crystal	symmetry	system	theory	remark	result
tetragonal Pt$_{2}$ZnAl	P4/mmm, tetragonal	-	DFT-PBEsol	-	DOS within ~0.4 eV of E$_{F}$ 0.237 states/eV per atom; highest Gamma-point phonon wavenumber of the calculated cell 312.1 cm⁻¹
tetragonal FeRh$_{3}$Al$_{2}$	P4/mmm, tetragonal	-	DFT-r2SCAN	-	DOS within ~0.4 eV of E$_{F}$ 0.395 states/eV per atom; spin polarization around the Fermi energy -46.90 %; max. atomic spin moment m$_{s}$ 3.451 μB
trigonal Ta$_{2}$WSnS$_{8}$	P3m1, trigonal	-	r²SCAN+rVV10	-	DOS within ~0.4 eV of E$_{F}$ 0.351 states/eV per atom
orthorhombic Mg$_{3}$MnFe$_{2}$Pt$_{6}$	Cmmm, orthorhombic	-	PBEsol+SOC	not the ground state	DOS within ~0.4 eV of E$_{F}$ 0.612 states/eV per atom; max. atomic spin moment m$_{s}$ 3.656 μB; maximum absolute site-resolved orbital moment m$_{orb}$ 0.048 μB
monoclinic ordered Fe$_{5}$Si$_{0.5}$Ge$_{0.5}$	C2/m, monoclinic	-	N12	-	DOS within ~0.4 eV of E$_{F}$ 0.905 states/eV per atom; spin polarization around the Fermi energy -6.16 %; max. atomic spin moment m$_{s}$ 2.311 μB
tetragonal Rh$_{5}$Au$_{4}$	I4/mmm, tetragonal	-	DFT (LDA)	-	DOS within ~0.4 eV of E$_{F}$ 1.546 states/eV per atom
orthorhombic TiZr$_{2}$Ag	Cmmm, orthorhombic	-	DFT-HSE06	-	DOS within ~0.4 eV of E$_{F}$ 0.658 states/eV per atom; highest Gamma-point phonon wavenumber of the calculated cell 246.3 cm⁻¹
hexagonal MnGa$_{2}$	P6/mmm, hexagonal	-	rev-vdW-DF2	-	DOS within ~0.4 eV of E$_{F}$ 0.678 states/eV per atom; max. atomic spin moment m$_{s}$ 3.371 μB
hexagonal CaMg$_{7}$	P$\bar{6}$m2, hexagonal	-	DFT-PBEsol	-	DOS within ~0.4 eV of E$_{F}$ 0.507 states/eV per atom; Hill-averaged shear modulus G$_{H}$ 12.82 GPa; E$_{Hill}$ 34.10 GPa; highest Gamma-point phonon wavenumber of the calculated cell 243.7 cm⁻¹; ν$_{H}$ 0.330; polycrystalline longitudinal sound velocity 5.327 km/s
monoclinic MgMoSe$_{4}$	P2/c, monoclinic	-	vdW-DF2	-	DOS within ~0.4 eV of E$_{F}$ 0.495 states/eV per atom
cubic YMg$_{3}$Pt$_{4}$Sb$_{4}$	P$\bar{4}$3m, cubic	-	DFT-PBEsol	doubtful	DOS within ~0.4 eV of E$_{F}$ 0.358 states/eV per atom; mixing energy relative to MgPtSb and YPtSb in the F$\bar{4}$3m structure 20.15 meV/atom
cubic TaFeCoSi	F$\bar{4}$3m, cubic	-	DFT-r2SCAN	-	DOS within ~0.4 eV of E$_{F}$ 0.237 states/eV per atom; spin polarization around the Fermi energy 85.38 %; highest Gamma-point phonon wavenumber of the calculated cell 325.8 cm⁻¹; max. atomic spin moment m$_{s}$ 1.207 μB
cubic Ge$_{3}$As$_{4}$	Fd$\bar{3}$m, cubic	-	DFT (LDA)	-	DOS within ~0.4 eV of E$_{F}$ 0.577 states/eV per atom
CuAgMnSbS4	I-4	-	DFT (LDA)	-	DOS within ~0.4 eV of E$_{F}$ 0.324 states/eV per atom; spin polarization around the Fermi energy 47.32 %; max. atomic spin moment m$_{s}$ 3.778 μB
Ga4AlP2Bi3	Cm	-	TPSS	-	DOS within ~0.4 eV of E$_{F}$ 0.065 states/eV per atom
Nb4Se3S5	Cm	-	BEEF-vdW	-	DOS within ~0.4 eV of E$_{F}$ 0.548 states/eV per atom; mixing energy relative to NbSe$_{2}$ and NbS$_{2}$ in the P$\bar{3}$m1 structure -0.537 meV/atom
trigonal Ni$_{8}$Li$_{3}$Cu	P$\bar{3}$m1, trigonal	-	mBEEF	-	DOS within ~0.4 eV of E$_{F}$ 0.650 states/eV per atom; spin polarization around the Fermi energy -55.55 %; max. atomic spin moment m$_{s}$ 0.733 μB
tetragonal YbRu$_{2}$Si$_{2}$	I4/mmm, tetragonal	-	optB88-vdW	-	DOS within ~0.4 eV of E$_{F}$ 0.413 states/eV per atom
orthorhombic Al$_{5}$N$_{2}$Sb$_{3}$	Imm2, orthorhombic	-	WC	-	DOS within ~0.4 eV of E$_{F}$ 0.218 states/eV per atom
Co6Zn3Si2Ge	Cmmm	-	r²SCAN+SOC	-	DOS within ~0.4 eV of E$_{F}$ 0.538 states/eV per atom
W2AlGaS8	Cm	-	optB88-vdW	-	DOS within ~0.4 eV of E$_{F}$ 0.186 states/eV per atom
Fe2ZnGaAl2	Amm2	-	DFT-PBEsol	doubtful: the average over energy may be far from the value at the Fermi level itself, and can even change the other way	DOS within ~0.4 eV of E$_{F}$ 0.746 states/eV per atom
tetragonal CaNi$_{2}$Sn$_{2}$O$_{7}$	I4/mmm, tetragonal	-	DFT (LDA)	not the ground state	DOS within ~0.4 eV of E$_{F}$ 0.305 states/eV per atom; spin polarization around the Fermi energy -33.48 %; max. atomic spin moment m$_{s}$ 1.365 μB
Ag2CuAl9	P-3m1	-	HSE12s	doubtful	DOS within ~0.4 eV of E$_{F}$ 0.269 states/eV per atom
TaVIr2O8	Immm	-0.5% biaxial strain in the (001) plane	N12	-	DOS within ~0.4 eV of E$_{F}$ 0.486 states/eV per atom; max. atomic spin moment m$_{s}$ 0.000 μB; elastic strain energy 1.335 meV/atom; avg. in-plane stress (+ = tension) -3.574 GPa
tetragonal Ti$_{2}$MnTl	P4/mmm, tetragonal	-	WC	-	DOS within ~0.4 eV of E$_{F}$ 0.681 states/eV per atom
cubic CdO	Fm$\bar{3}$m, cubic	-	optB86b-vdW+U	-	DOS within ~0.4 eV of E$_{F}$ 0.282 states/eV per atom
trigonal ordered Ga$_{2.5}$Al$_{0.5}$NSb$_{2}$	P3m1, trigonal	-	LAK	-	DOS within ~0.4 eV of E$_{F}$ 0.121 states/eV per atom
tetragonal NiAuIn$_{4}$	P4/mmm, tetragonal	-	rSCAN	doubtful	DOS within ~0.4 eV of E$_{F}$ 0.392 states/eV per atom
Pt2AgB	Cmmm	-	r²SCAN+SOC	-	DOS within ~0.4 eV of E$_{F}$ 0.340 states/eV per atom
tetragonal Ir$_{10}$NiPt	I4/mmm, tetragonal	-	DFT-HSE06	-	DOS within ~0.4 eV of E$_{F}$ 0.760 states/eV per atom; mixing energy relative to Ir$_{5}$Pt and Ir$_{5}$Ni in the P4/mmm structure 4.906 meV/atom
HfZr5C3N3	P3m1	-	AM05	-	DOS within ~0.4 eV of E$_{F}$ 0.259 states/eV per atom